Compound & Symmetry & Case & Method & Result \\
\hline
monoclinic InO$_7$ScSi$_2$ & C2 & - & SevenNet-0 (machine-learned potential) & volume 12.1 Å³/atom \\
Mo2Ru2CN3 & P3m1 & at 12 GPa & DFT-PBEsol & density of states within about 0.2 eV of the Fermi level 0.815 states/eV per atom \\